Within r²SCAN+rVV10//rev-vdW-DF2, NbF* + H* → Nb* + HF* on NbSi2 (10-12), Si-terminated surface (remark: this method puts whole depositions too far uphill; the surface itself rearranges) is found to have a ΔE_rxn (species adsorbed separately) of 2.31 eV. An O atom (bonded to 2 In and 1 Ga; 2.80 Å from the defect) at an O vacancy holding one H (charge -1; as H on metal; the missing O was bonded to 2 In and 1 Ga; nearest metals In at 1.8 Å, Ga at 2.1 Å, In at 2.4 Å, In at 3.5 Å and Ga at 3.5 Å) in a-InGaZnO4 (cooling rate 270 K/ps) was studied in LAK on r²SCAN geometries (remark: such values missed their lab check; a learned potential made the glass; it may ionize in a larger cell; metals trap two of the electrons, and in HSE06 such forms are almost never as stable as charge +1), where its NQCC C_Q for ¹⁷O equals 5.46 MHz. a shorted capacitor of wurtzite GaN (0001) between Zr(0001) electrodes (8 cation planes thick, hcp Zr strained to fit the film, single domain) was studied in LDA on r²SCAN+rVV10 geometries (remark: the same calculation in r2SCAN+rVV10 missed its lab check; an electrode reconstructed; an interface reacted; includes any change in the interface's bonding), where its ΔφBn on switching P from pointing toward the electrode to pointing away from it equals -1.17 eV. Within HSE06 on r²SCAN+rVV10 geometries, polar orthorhombic (Pca21) ZrO2 with Ti on 6.25% of the cation sites ((111) film at +1% biaxial strain, one quasi-random Zr30Ti2O64 cell, uniform polarization reversal through the tetragonal structure) (remark: not checked against measurements) is found to have a polarization reversal barrier of 37.2 meV per formula unit. SrAg2Ge2 [I4/mmm] (r2SCAN structure) was studied in LAK + Boltzmann transport with a constant mean free path (remark: the same calculation in r2SCAN missed its lab check), where its single-band carrier concentration at 295 K from the absolute value of the mean RH equals 14.9 ×10²² cm⁻³ and its 295 K Hall mobility per nm of MFP equals 0.257 cm² V⁻¹ s⁻¹. Within RPBE + harmonic transition-state theory on rescaled r²SCAN geometries and vibrations, diffusion of interstitial N in Ir [Fm-3m] (under 1 bar each of NH3 and H2, as if the solution stayed dilute and no compound formed) (remark: the same calculation in r2SCAN missed its lab check on diffusivities) is found to have a log10 permeability in atoms/(m·s) at 100 °C of -53.5, a log10 permeability in atoms/(m·s) at 400 °C of -19.0 and a log10 permeability in atoms/(m·s) at 800 °C of -2.8. Within ωB97M-V//r²SCAN+rVV10, the reaction O-H* + HfCl4 → O-HfCl3* + HCl on dried amorphous SiO2 surface exposing strained Si sites (free OH density 1.4 nm⁻²) (1.45 nm² cell) (remark: r2SCAN+rVV10 missed its lab check on barriers; a lower path may exist; one patch of a glass that a learned potential made; the slab has a lower form) is found to have an Ea from the adsorbed state of 1.03 eV and an apparent barrier (transition state vs. separated reactants) of -0.27 eV. Within RPBE//r²SCAN+rVV10, the reaction As4(g) → As4* (adsorption of a growth species) on clean Si(001)-2×1, with its top layer of As (2.36 nm² cell) (remark: not checked against measurements) is found to have an adsorption energy E(surface + adsorbate) − E(surface) − E(free adsorbate) of 0.29 eV. Within r²SCAN ΔSCF on r²SCAN+rVV10 geometries, a Hf atom (bonded to 4 F, and to W of the surface) of intact adsorbed HfF4 on bare W(110) (coverage 0.88 per nm²) (remark: its lab check passed, but had no case like this; its calibration, in a metal, may not carry over; less sure for a transition metal in a compound) is found to have a Hf 4f7/2 BE (vs. EF, one-point calibration to experiment) of 15.67 eV. Within PBEsol, polar orthorhombic Hf0.5Zr0.5O2 with Ti substituting for 6.25% of the cations ((111) film at +2% biaxial strain, one quasi-random Hf15Zr15Ti2O64 cell) (remark: not checked against measurements) is found to have an a lattice parameter of 5.295 angstrom, a b-axis lattice parameter of 5.051 angstrom and a c-axis lattice constant of 5.070 angstrom. Within HSE06 on r²SCAN geometries, an ordered alloy with boron at a site fraction x = 1/4 on the aluminum sublattice of AlN [P63mc] (wurtzite structure, neutral Al3BN4 cell of symmetry P3m1, B fills whole (0001) planes, in tension along [0001], other stresses relaxed) (remark: not checked against measurements; earlier instabilities weren't tested) is found to have an ideal tensile strength estimated at the r2SCAN peak strain of 52.1 GPa. A freestanding 0.73 nm thick membrane with (111) surface orientation, made of Mo [Im-3m] (8 atomic layers, with 5.8 N atoms/nm² adsorbed in an ordered layer on the top face, 300 K, current along [1-21]) was studied in RPBE on rescaled r²SCAN geometries (remark: not checked against measurements), where its ballistic conductance per unit width G/W equals 4.04 G₀/nm, its ballistic conductance per unit cross-sectional area equals 0.427 ×10¹⁵ S/m², its ballistic conductance per area normalized to the bulk value equals 0.353, its CRTA conductivity divided by the bulk value at identical τ equals 0.114 and its ballistic conductance normalized to the clean-film value in the same crystallographic direction equals 0.561. Within ωB97X-D3(BJ), the transition state of the gas-phase ligand exchange MoI4 + SiH2Cl2 → MoClI3 + SiH2ClI (triplet path) is found to have a breaking Mo–I bond length of 2.62 angstrom, a bond order (Mayer) of the Mo–I bond undergoing cleavage of 0.91, a breaking Si–Cl bond length of 2.29 angstrom, a bond order (Mayer) of the Si–Cl bond undergoing cleavage of 0.71, a length of the forming Mo–Cl bond of 2.52 angstrom and a Mayer bond order of the developing molybdenum–chlorine bond of 0.56. Within transition-state theory on rev-vdW-DF2//r²SCAN+rVV10, the reaction C2H3O2* → C2H3O* + O* at a full inhibitor layer of acetic acid (bound by AcOH → C2H3O2* + H*; 3.2 per nm²) on bare C54-phase TiSi2(001) (1.57 nm² cell) (remark: r2SCAN+rVV10 missed its lab check on layers' densities and losses; no saddle was found; the slab has a lower form) is found to have a base-10 logarithm of the per-site forward rate in s⁻¹ at 250 °C, assuming no reverse reaction of 11.9. Within r2SCAN, an O atom (bonded to 2 Ga and 2 Zn; 2.93 Å from the defect) at interstitial H (charge +1; as a hydroxyl; nearest metals Ga at 2.4 Å, Ga at 2.7 Å, In at 2.7 Å, Zn at 2.8 Å and Ga at 2.9 Å) in amorphous In-Ga-Zn oxide (In:Ga:Zn = 2:3:1) (remark: such values missed their lab check; a learned potential made the glass) is found to have a NQCC C_Q for ¹⁷O of -1.89 MHz and an asymmetry parameter of the nuclear quadrupole interaction of 0.59. One H2O molecule in amorphous SiOCN with 11 at.% H (Si40O40N18C10H14 model) (at one cell's bottleneck, in a ring of 8 Si, 1 C, 2 N and 5 O atoms, centred 2.09 Å from the nearest atom of the undisturbed glass, closest contact H to O 1.72 Å, at the transition state) was studied in r²SCAN+rVV10 (remark: the glass is a bond-switching model; for the intact gas, which may also react with the glass), where its 7th largest harmonic wavenumber of the guest species with the host immobilized equals 250 cm⁻¹ and its 8th largest harmonic wavenumber of the guest species with the host immobilized equals 210 cm⁻¹. Within RPBE, substitutional vanadium in alpha-Al (remark: the same calculation in PBEsol missed its lab check) is found to have an isotropic elastic dipole (positive for lattice expansion) of -2.7 eV. Within LAK, a stack of monoclinic HfO2(010) between W(110) electrodes with 5.6 more O per nm² (remark: one small model of the interface) is found to have an electrons gained by the electrode per interface area (QTAIM/Bader) of -7.48 per nm². the gas-phase reaction InH2Me → InHMe + H was studied in a collision-limit estimate on ωB97M(2)//PBE0-D3(BJ) (remark: not checked against measurements), where its upper-limit estimate of log10(k∞ / s⁻¹) at T = 200 °C equals -16.4, its upper-limit estimate of log10(k∞ / s⁻¹) at T = 300 °C equals -10.6 and its upper-limit estimate of log10(k∞ / s⁻¹) at T = 400 °C equals -6.6. Within r²SCAN+rVV10, a shorted capacitor of tetragonal (P4mm) BaTiO3 (001) between SrO-ended SrRuO3(001) electrodes (17 cation planes thick, ending in TiO2, at -2% biaxial strain, cubic perovskite SrRuO3 strained to fit the film, abrupt single-domain model, planes counted from the interface that the polarization points away from) (remark: not checked against measurements) is found to have a cation–anion polar displacement along the film normal in cation plane 1 of 0.14 angstrom, a cation–anion polar displacement along the film normal in cation plane 2 of 0.14 angstrom, a cation–anion polar displacement along the film normal in cation plane 3 of 0.15 angstrom, a cation–anion polar displacement along the film normal in cation plane 4 of 0.13 angstrom, a cation–anion polar displacement along the film normal in cation plane 5 of 0.15 angstrom and a cation–anion polar displacement along the film normal in cation plane 6 of 0.13 angstrom. the aqueous cleavage of the Si-O bond of Si(C2H5)(OH)2-OSiH3 (a cluster model of a low-k film or a silane's monolayer) by water (3 further explicit waters, in pure water, associative path) was studied in ωB97M-V/C-PCM//B3LYP-D4 (remark: this method missed its lab check; in ωB97M-V/SMD it lies below a neighboring minimum, so is no barrier from that side), where its G(TS1) − ΣG(isolated reactants) at 25 °C (Si–O bond formation and 2 H transfers) equals 112.0 kJ mol⁻¹ and its ΔG(TS2, Si–O cleavage + H transfer) vs. separated reactants at 25 °C equals 112.6 kJ mol⁻¹. The reaction B2H6(g) → BH3* + BH3(g) (dissociative adsorption; one BH3 stays on the Ga atom) at the two atoms of one dimer (bare Si and bare Ga) on otherwise H-saturated Si(001)(2×1) (2.36 nm² cell) was studied in HSE06-D3(BJ)//r²SCAN+rVV10 with a ωB97M-V cluster correction (remark: not checked against measurements), where its E_ads of the unreacted molecule (negative = bound) equals -0.39 eV and its net reaction energy including product desorption, from separated reactants to separated products equals 0.36 eV. A C atom (in CH3O3S; bonded to 3 H and S) of reacted MeSO3H (split into CH3O3S (on Al) and H (on O)) on amorphous Al2O3 surface with OH at an areal density of 7.2 nm⁻² (coverage 0.90 per nm²) was studied in PBEsol ΔSCF on r²SCAN+rVV10 geometries (remark: its lab check passed, but had no case like this; one small patch, and a learned potential made the glass; the surface is metastable, as it has a lower form; other products may be lower), where its EB(C 1s) (adsorbate-free surface E_vac = 0, calibrated to one experimental line) equals 291.31 eV. the gas-phase silylation IrCp(CO)2 + SiH4 → Ir(SiH3)(CO)2 + CpH was studied in PBE0-D3(BJ)//ωB97X-D3(BJ) (remark: not checked against measurements), where its molar reaction enthalpy ΔrH at T = 298 K equals 140.9 kJ mol⁻¹. Within optB88-vdW//rev-vdW-DF2, Al(C2H5)I* on Al-terminated Al3Ti(110) (remark: the same calculation in rev-vdW-DF2 missed its lab check) is found to have a ΔEf [Al(s), CH4(g), HI(g), H2(g) reference] of -1.13 eV. Within r²SCAN+rVV10, one Ne atom in amorphous SiBCN with 8% H (modelled as Si28B24N54C8H10) (at one cell's bottleneck, in a ring of 3 Si, 4 B, 1 C and 6 N atoms, centred 1.41 Å from the nearest atom of the undisturbed glass, closest contact Ne to H 1.88 Å, at the transition state) (remark: the glass is a bond-switching model) is found to have a q_Bader(Ne) of -0.05 e, a maximum atomic displacement of the glass of 0.50 angstrom and a strain energy stored in the glass of 0.23 eV. Within LDA, wurtzite AlN with Ga on 8.33% of the cation sites and La on 8.33% of the cation sites (stress-free, one quasi-random Al40Ga4La4N48 cell) is found to have a clamped static relative permittivity perpendicular to the c axis of 10.16 and a static relative permittivity εr along c at constant strain of 11.78. Within rev-vdW-DF2, the Hf_Si defect in the topmost plane of the Si-terminated (011) surface of IrSi (axes b < a < c) is found to have a Hf height above the topmost atoms of the clean surface of 0.51 angstrom, a shift of Hf from its lattice site of 0.53 angstrom, a nearest-neighbor Hf–Ir distance of 2.60 angstrom, a nearest-neighbor Hf–Si distance of 2.87 angstrom, a q_Bader(Hf) of 1.42 e and a maximal displacement magnitude among host atoms of 0.25 angstrom. Within B3LYP-D4/C-PCM with no outer waters, the [Ru(C10H12N2O8)(H2O)]⁻ anion in water (octahedral, doublet, ligand bound by 2 amine N and 3 carboxyl O; ligand, in any protonation state: ethylenediaminetetraacetate) is found to have a maximum harmonic frequency ω_max of 3787 cm⁻¹. Within RPBE on rescaled r²SCAN geometries, a freestanding 1.21 nm thick membrane with (110) surface orientation, made of Rh [Fm-3m] (9 atomic layers, 300 K, current along [001]) (remark: not checked against measurements; functionals differ widely on its moments) is found to have a ballistic conductance per unit width G/W of 25.1 G₀/nm, a ballistic conductance per unit cross-sectional area of 1.59 ×10¹⁵ S/m², a ballistic conductance per area normalized to the bulk value of 0.682 and a CRTA conductivity divided by the bulk value at identical τ of 0.410. Within r2SCAN, an O atom (bonded to 1 Ga and 2 Zn; 2.51 Å from the defect) at interstitial H (charge +1; as a hydroxyl; nearest metals Zn at 2.3 Å, Zn at 2.4 Å, Zn at 2.5 Å, Zn at 2.8 Å and Zn at 3.2 Å) in amorphous Ga-Zn oxide (Ga:Zn = 1:1) (remark: not checked against measurements; a learned potential made the glass; without the cell's charged background, about 0.2 eV higher per unit of positive charge; with the core hole its sign may differ) is found to have a ΔEB(O 1s, initial state) with respect to the pristine-film O average of -0.67 eV and an initial-state contribution to the O 1s binding energy shift, referenced to the same atom with no defect present of 0.37 eV. a freestanding ZnO thin film with (10-10) orientation and 6 cation layers derived from the wurtzite structure (P63mc) (at -2% biaxial strain, bare) was studied in r²SCAN on r²SCAN+rVV10 geometries (remark: not checked against measurements), where its surface energy per unit area (mean of both faces, relative to the equally strained crystal) equals 1.2 J/m2, its energy relative to the bulk wurtzite (P63mc) phase without strain equals 219.2 meV per cation, its energy of the equally strained crystal that it was cut from relative to the bulk wurtzite (P63mc) phase without strain equals 13.9 meV per cation and its magnitude of the vacuum-level offset between the two faces equals 0.02 eV.